Computed values

Within r2SCAN molecular dynamics, the recoil ejection of Cl from the surface of rearranged form of bare monoclinic HfO2(001), then modified (added HCl: 0.9 per nm²) (Cl sitting 0.86 Å below the top atom, 2-fold coordinated to substrate Hf, one run after a 6.909 eV kick straight out along the normal, lateral cell area 1.06 nm², 0 K) (remark: the fragment may still share charge with the slab where its flight was stopped) is found to have an outward z-displacement of Cl at time 77.71 fs of 3.55 Å and an outward z-displacement of Cl at time 94.21 fs of 4.04 Å.